DFT results

1. BF3 adsorbed at the bare (0001) face of β-Si3N4, molecular adsorption, coverage 0.67 nm⁻²: rev-vdW-DF2//r²SCAN+rVV10 (remark: not checked against measurements; the surface is metastable, as it has a lower form; at best metastable, as a reacted form is lower in r2SCAN+rVV10) adsorption energy (negative if bound) -0.33 eV
2. EtOH adsorbed on fluorinated wurtzite ZnO(0001), with 5.6 bridging F per nm², molecular adsorption, coverage 0.92 nm⁻²: rev-vdW-DF2//r²SCAN+rVV10 (remark: not checked against measurements; the slab has an unscreened polarization field; a bond of the surface opens) adsorption energy (negative if bound) -1.24 eV
3. Al(CH3CH(CH2)CH3)3 adsorbed on Al-terminated RuAl(100) precovered with 1.9 tmm per nm², 1.61 nm² cell, tmm: trimethylenemethane: optB88-vdW//rev-vdW-DF2 (remark: the same calculation in rev-vdW-DF2 missed its lab check on clean surfaces) adsorption energy E_ads (negative = bound) -1.21 eV
4. Si2Cl6 adsorbate on Ni/Si-terminated NiSi(111) with a preadsorbed Me-amd density of 1.9 nm⁻², 1.54 nm² cell, Me-amd: N,N'-dimethylacetamidinate: r²SCAN+rVV10//rev-vdW-DF2 (remark: the same calculation in rev-vdW-DF2 missed its lab check on clean surfaces; the search may have missed a lower arrangement of the layer) adsorption energy E_ads (negative = bound) -0.72 eV
5. trisilylamine adsorbed on aminated monoclinic HfO2(001), with 3.8 bridging NH2 and 3.8 bridging OH per nm², molecular adsorption, coverage 0.95 nm⁻²: ωB97M-V//r²SCAN+rVV10 (remark: not checked against measurements; the surface is metastable, as it has a lower form) adsorption energy (negative if bound) -0.80 eV
6. Cu(Me-amd) adsorbed on Al-terminated θ-CuAl2(001) precovered with 6.2 C2H5 per nm², 1.46 nm² cell, Me-amd: N,N'-dimethylacetamidinate: r²SCAN+rVV10//rev-vdW-DF2 (remark: the same calculation in rev-vdW-DF2 missed its lab check on clean surfaces; the surface itself rearranges; the layer rearranges into a higher form than its reference, and a lower one may exist; the layer has a lower arrangement that the search missed) adsorption energy E_ads (negative = bound) -3.31 eV
7. adsorbed CH3CHCH2 on Ir(100): rev-vdW-DF2 (remark: this method missed its lab check) adsorption energy E_ads (negative = bound) -1.69 eV, formation energy relative to CH4(g) and H2(g) 1.15 eV
8. Si3H8 adsorbate on a C54-type TiSi2(111) slab with Si termination and 1.7 preadsorbed C6H6 per nm², 1.82 nm² of surface per periodic cell: r²SCAN+rVV10//rev-vdW-DF2 (remark: the same calculation in rev-vdW-DF2 missed its lab check on clean surfaces; a pose with a barely broken bond is lower; an adsorbed state may be short-lived; it may split as it lands) adsorption energy E_ads (negative = bound) -0.55 eV
9. N2H4 adsorbed on Mo(110) precovered with 6.2 I per nm², 1.12 nm² cell: optB88-vdW//rev-vdW-DF2 (remark: the same calculation in rev-vdW-DF2 missed its lab check on clean surfaces) adsorption energy E_ads (negative = bound) -1.15 eV, adsorption energy relative to that on the clean surface (positive = destabilized) 0.56 eV
10. XeF2/hydroxylated bixbyite In2O3(111), bridging OH density 3.4 nm⁻², molecular adsorption, coverage 0.56 nm⁻²: RPBE-D3//r²SCAN+rVV10 (remark: not checked against measurements; at best metastable, as a reacted form is lower in r2SCAN+rVV10) adsorption energy (negative if bound) -0.49 eV
11. Co(acac)2 on the Al/Co-terminated CoAl(110) surface, acac: acetylacetonate: optB88-vdW//rev-vdW-DF2 (remark: the same calculation in rev-vdW-DF2 missed its lab check; the program warned about an electronic state) adsorption energy E_ads (negative = bound) -3.06 eV
12. AlCl3 adsorbed on Al-terminated γ-TiAl(110) precovered with 17.5 Al per nm², 1.37 nm² cell: rev-vdW-DF2 (remark: this method missed its lab check on clean surfaces) adsorption energy E_ads (negative = bound) -1.50 eV, adsorption energy relative to that on the clean surface (positive = destabilized) 0.51 eV